Formula  Symmetry  Method  Result
LaPdAl₃  No. 119  DFT-r2SCAN  average Bader volume of La 23.0 Å3; average Bader volume of Pd 27.2 Å3; average Bader volume of Al 17.2 Å3
Ti2VAl  P4/mmm  DFT-r2SCAN  average Bader volume of Ti 12.9 Å3; average Bader volume of V 17.7 Å3; average Bader volume of Al 20.2 Å3
NaLi₂CoF₆  No. 1  r²SCAN+U  average Bader volume of Na 7.7 Å3; average Bader volume of Li 3.0 Å3; average Bader volume of Co 7.3 Å3; average Bader volume of F 14.4 Å3
Cd₃AsI₃  No. 6  r²SCAN+rVV10  average Bader volume of Cd 24.1 Å3; average Bader volume of As 33.2 Å3; average Bader volume of I 49.8 Å3
MgTi2In2  P4/mbm  DFT-r2SCAN  average Bader volume of Mg 9.7 Å3; average Bader volume of Ti 15.1 Å3; average Bader volume of In 32.0 Å3
Rb3Pu3SnSe8  R-3m  r²SCAN+rVV10  average Bader volume of Rb 29.1 Å3; average Bader volume of Pu 21.6 Å3; average Bader volume of Sn 18.8 Å3; average Bader volume of Se 37.8 Å3
CaVO₂(PO₄)  No. 14  DFT-r2SCAN  average Bader volume of Ca 12.3 Å3; average Bader volume of V 6.5 Å3; average Bader volume of P 2.7 Å3; average Bader volume of O 14.1 Å3
Ba2NpTaO6  C2/m  r²SCAN+U  average Bader volume of Ba 23.4 Å3; average Bader volume of Np 17.9 Å3; average Bader volume of Ta 9.0 Å3; average Bader volume of O 14.2 Å3